| crystal | space group | system | method | shortest H-Co distance [Å] |
|---|---|---|---|---|
| Co | Fm-3m, cubic | Mn_Co-H_i pair, supercell of 108 sites, pair distance 3.95 Å, 1 shared host neighbour, H with 6 neighbouring Co | r2SCAN | 1.78 |